Within HSE06 on r²SCAN+rVV10 geometries, two-layer GaSe in parallel orientation (lower layer AbbA, upper layer BccB) (at 4 GPa vertical pressure, sites listed from the bottom up, capitals for anions) (remark: not checked against measurements) is found to have a highest valence-band energy minus the top-side vacuum energy, at 0.14 of the way from the Γ point to the K point of -5.712 eV, a layer 1 contribution to the VBM (layers counted from the bottom) of 49 %, a layer 2 contribution to the VBM (layers counted from the bottom) of 51 %, a M-valley conduction band edge E<sub>c</sub> relative to the vacuum level on the upper side of -3.531 eV, a fraction of the CBM state localized on layer 1 from the bottom of 55 % and a fraction of the CBM state localized on layer 2 from the bottom of 45 %. the elementary step N<sub>2</sub>H<sub>4</sub>* ⟶ NH<sub>2</sub>NH* + H* on a Ru(10-15) surface precovered with 2,4-dimethylpentadienyl (C7H11) at 1.2 nm⁻² (1.69 nm² cell, dmpd: 2,4-dimethylpentadienyl) was studied in rev-vdW-DF2 (remark: not checked against measurements), where its reaction energy for separately adsorbed reactants and products equals -0.66 eV. Within r²SCAN on HSE06 geometries, Si on B's site next to a vacancy of N in h-BN [P63/mmc] (at the measured lattice, charge +1, spin 1/2, about C2 symmetry, nucleus: B with 3 N at 1.43 to 1.44 Å, 2.45 Å from the atom with the most spin, mean of 2 alike) is found to have a ¹¹B quadrupolar coupling constant C<sub>Q</sub> of 3.74 MHz and a site spin magnetisation (Voronoi-cell integration) of 0.013 electrons. Within a mean-field microkinetic model on r²SCAN+rVV10//rev-vdW-DF2 (worse than guessing on published processes), thermal ALD of MoSi2 on Si-terminated hexagonal MoSi2(10-11) from MoO2Cl2, then SiH2I2 (doses: 10 Pa for 2 s then 100 Pa for 10 s, with 5 s purges) (remark: this model missed its lab check; some by-products' volatility is assumed; saturation is unsure, as dense layers rebuild the surface; no growth of MoSi2, with solid SiO2 favoured; that may be false, as this functional puts deposition too far uphill; not yet steady) is found to have a net GPC (Mo, 400 °C) of 0.0051 atoms/nm² and a net GPC (Si, 400 °C) of 0.010 atoms/nm². polar orthorhombic (Pca21) Hf0.75Zr0.25O2 with Ga on 12.5% of the cation sites and compensating vacancies on 3.12% of the O sites (stress-free, one quasi-random Hf21Zr7Ga4O62 cell, uniform polarization reversal with oxygen crossing the cation planes, through Pbcm) was studied in HSE06 on r²SCAN+rVV10 geometries (remark: includes an atom's hop to another site), where its calculated energy gap (at the transition state) equals 5.20 eV. A Ga atom (bonded to 4 O at 1.82 to 1.92 Å) in non-crystalline Ga-Zn oxide of metal composition Ga:Zn = 5:1 (defect-free, melt-quenched sample 7) was studied in r²SCAN with semicore states (remark: such values missed their lab check; a learned potential made the glass), where its ⁷¹Ga NMR quadrupolar coupling parameter C_Q equals 19.9 MHz. A substitutional Mn impurity at the Nb site (Mn<sub>Nb</sub>) in NbB<sub>2</sub> [P6/mmm] was studied in r2SCAN, where its Bader charge on Mn equals 1.05 e, its Mn magnetic moment equals 3.54 μB, its defect relaxation volume equals -1.7 Å3, its nearest Mn–B separation equals 2.42 Å and its nearest Mn–Nb separation equals 3.10 Å. Within HSE06, the C-Ge pair (C<sub>Si</sub>–Ge<sub>Si</sub>) in beta-Si<sub>3</sub>N<sub>4</sub> [P6<sub>3</sub>/m] (charge +1, spin 1/2, about C1 symmetry, nucleus: N with 2 Si at 1.73 to 1.74 Å and 1 Ge at 1.82 Å, 2.74 Å from the atom with the most spin) is found to have a N<sub>p</sub>↑ − N<sub>p</sub>↓ in the atom's PAW sphere of 0.059 electrons. Within rev-vdW-DF2//r²SCAN+rVV10, the etch step (*O)3Si(NH2) + HF(g) + H2O(g) → (*O)2SiF(NH2) + *OH + H2O(g) (HF breaking the Si-O back bond, with H2O as the proton's relay) on (101) face of α-cristobalite SiO<sub>2</sub> carrying 4.9 NH<sub>2</sub> per nm² (computational cell spanning 1.63 nm² in the surface plane) (remark: not checked against measurements; the surface is metastable, as it has a lower form) is found to have a total binding energy of the two coadsorbed reactants relative to the free molecules and surface (negative if bound) of -1.28 eV, a net energy change from isolated reactants to isolated products of 0.57 eV, a ΔE<sub>rxn</sub> (separated reactants → separated products, best site found) of -0.47 eV and a ΔE<sub>rxn</sub> from isolated reactants to adsorbed products (before desorption) of -0.03 eV. P migration by the interstitial mechanism in WSi2 [I4/mmm] (on the way P takes a site of Si and pushes that atom out, in the fastest direction, along [001], under 1 bar of P2, as if the solution stayed dilute and no compound formed) was studied in r²SCAN + harmonic transition-state theory (remark: not checked against measurements; reaching this path from the most stable site may cost more), where its log₁₀[Φ/(atoms m⁻¹ s⁻¹)] at 100 °C equals -75.0, its log₁₀[Φ/(atoms m⁻¹ s⁻¹)] at 400 °C equals -33.4 and its log₁₀[Φ/(atoms m⁻¹ s⁻¹)] at 800 °C equals -14.1. the gas-phase dissociative ionization e⁻ + GeMe3(NiPr2) → GeMe2(NiPr2) + CH3⁺ + 2 e⁻ was studied in ωB97M-V//ωB97X-D3(BJ) (remark: not checked against measurements), where its thermochemical onset at 0 K equals 13.02 eV. Within r2SCAN, W substituting for Cu at the Σ5 (210)[001] symmetric tilt grain boundary in fcc Cu (one W atom per 0.14 nm² of boundary, pulled along its normal at 0 K with the lateral lattice held, 30-site bicrystal 3.6 Å across at its narrowest with boundaries 12 Å apart, strain counted from the clean bicrystal's length) is found to have a distance between the Cu–Cu neighbours stretched most by the load at 0% strain of 2.55 Å and a distance from the center of the largest void to the nearest nucleus at 0% strain of 2.0 Å. the breaking of the Si-Ge bond in a cluster model of SiGe, Si(GeH<sub>3</sub>)(OH)<sub>2</sub>-GeH<sub>3</sub>, on reaction with HF in the aqueous phase (A-type (associative) path, +1 explicit H2O, 1 M etchant) was studied in ωB97M-V/SMD//B3LYP-D4 (remark: this method missed its lab check; ωB97M-V's barriers for Ge and SiGe are far above those from measured etch rates), where its activation free energy at 25 °C (largest rise from the reactants or any earlier minimum) equals 78.7 kJ/mol, its base-10 logarithm of the per-bond Eyring rate in s⁻¹ at 25 °C and an etchant concentration of 1 mol L⁻¹ equals -1.0 and its log_10 of the per-bond second-order Eyring rate constant (M⁻¹ s⁻¹) at 25 °C in the dilute limit equals -1.0. Within r²SCAN+rVV10 + transition-state theory with a kT/h prefactor, a Si dangling bond (backed by three Si, a centre of the Pb family) near the interface of SiO<sub>2</sub> on Si(001), model 3 (0.9 Å into the Si from interface 1, total charge 0, reaction: Si-H + HF → Si-F + H2) (remark: one path at one site in one model; the products have a lower arrangement; not checked against measurements) is found to have a common logarithm of the zero-point-corrected back-reaction rate in s⁻¹ at 125 °C of -11.6 and a common logarithm of the zero-point-corrected back-reaction rate in s⁻¹ at 400 °C of -1.3. An In atom (bonded to 5 O; to 6 O without the defect; 1.80 Å from the defect) at an O vacancy (charge +2; the missing O was bonded to 4 In; nearest metals In at 1.8 Å, In at 2.3 Å, In at 2.5 Å, In at 2.8 Å and Ga at 3.5 Å) in non-crystalline In-Ga oxide of metal composition In:Ga = 2:1 was studied in HSE06 on r²SCAN geometries (remark: such values missed their lab check, which had only other elements; a learned potential made the glass; includes a lasting rearrangement of the glass), where its ¹¹⁵In nuclear quadrupole coupling constant (C_Q) equals 206 MHz. Within ωB97M-V/SMD//B3LYP-D4, the aqueous cleavage of the Sn-O bond of Sn(CH3)(OH)2-OSn(OH)2CH3 (a cluster model of a tin-oxo resist) by acetic acid (3 further explicit waters, etchant at 1 mol/L, a path on which the metal first binds the new group) (remark: this method missed its lab check; includes the metal's uptake of water; the metal may hold too few waters; forms with a further bridge, which can be much lower, were left out) is found to have a G(reactant complex) − G(separated reactants) at 25 °C of -27.3 kJ/mol and a Gibbs free energy change from the separated reactants to the bond-intact intermediate bearing a new non-water ligand on the metal center at 25 °C of -41.4 kJ/mol.